Computed values

clean α-Al₂O₃(0001) surface, surface O atom (bonded to 3 Al, and to Ta of the adsorbate; 0.2 Å above the adsorbate-free surface's top heavy atom) beside intact adsorbed Ta(NtBu)(NEt2)3, coverage 0.73 per nm²
functional: r2SCAN on r2SCAN+rVV10 geometries
remark: partly dissociated, with a bond stretched by over 18%
atoms-in-molecules (AIM) charge on O in the ground state: -1.57 e
Bader charge on O in the core-hole state, including the charge of the hole: -0.93 e

clean monoclinic HfO₂(-111) surface, surface O atom (bonded to 3 Hf, and to Zr of the adsorbate; 0.9 Å below the adsorbate-free surface's top heavy atom) beside the adsorbed product of the step ZrCl4 → ZrCl3* + Cl*, coverage 0.76 per nm²
functional: r2SCAN on r2SCAN+rVV10 geometries
remark: the product may have lower forms
atoms-in-molecules (AIM) charge on O in the ground state: -1.37 e
Bader charge on O in the core-hole state, including the charge of the hole: -0.84 e

monoclinic zirconium oxide (P2₁/c), defect pair of Sc incorporated on the Zr sublattice and a H interstitial, charge 0, atom: O with 1 H at 0.99 Å, 1 Sc at 2.19 Å, 2 Zr at 2.19 to 2.27 Å and 1 O at 2.60 Å, 1.0 Å from the defect
functional: r2SCAN
QTAIM atomic charge of O in the ground state: -1.36 e
change in O Bader charge relative to the perfect crystal: -0.06 e

α-cristobalite SiO₂(101) with OSiMe3 and OH coverages of 2.4 and 2.4 nm⁻², O atom (in a molecule with no bond to the surface; bonded to H and O; donating an H bond to O; one of 2 alike) of intact adsorbed H2O2, coverage 0.61 per nm²
functional: r2SCAN on r2SCAN+rVV10 geometries
remark: one of several forms of this termination; at best metastable, as a reacted form is lower; less sure, as electrons probably drifted into a level that the hole pulls down
Bader charge on O in the core-hole state, including the charge of the hole: -0.37 e
number of electrons gained by the adsorbate on core-hole formation from Bader analysis, which overestimates the charge transfer: 0.24

hexagonal lanthanum(III) oxide (P-3m1), defect pair of F incorporated on the O sublattice and Y incorporated on the La sublattice, charge +1, on the O site with 6 La at 2.73 Å
functional: r2SCAN
Bader charge on a single O atom at 3.6 Å from the defect centre: -1.38 e
average Bader charge of 2 La atoms 4.1 Å from the defect center: 2.09 e
average Bader charge of 2 O atoms 4.2 Å from the defect center: -1.37 e
Bader charge on a single La atom at 4.3 Å from the defect centre: 2.09 e
average Bader charge of 2 O atoms 5.0 Å from the defect center: -1.36 e
Bader charge on a single La atom at 5.1 Å from the defect centre: 2.09 e

hydroxylated wurtzite ZnO(0001), with 5.6 bridging OH per nm², surface O atom (bonded to 2 H and Zn; donating an H bond to O; 0.6 Å above the adsorbate-free surface's top heavy atom) beside intact adsorbed BCl3, coverage 0.92 per nm²
functional: r2SCAN on r2SCAN+rVV10 geometries
remark: the slab has an unscreened polarization field; at best metastable, as a reacted form is lower; a bond of the surface opens
atoms-in-molecules (AIM) charge on O in the ground state: -1.28 e
Bader charge on O in the core-hole state, including the charge of the hole: -0.80 e

beta-Ga2O3 (C2/m), Hf on Ga's site next to interstitial H, charge 0, on the Ga site with 6 O at 1.94 to 2.07 Å, atom: O with 3 Ga at 1.87 to 1.88 Å, 2.3 Å from the defect
functional: r2SCAN
QTAIM atomic charge of O in the ground state: -1.29 e
change in O Bader charge relative to the perfect crystal: 0.01 e